Compound; Method; Remark; Static dielectric constant
non-crystalline Si35C16N49 (mass density 2.818 g cm⁻³); r2SCAN; a learned potential made the glass; 9.00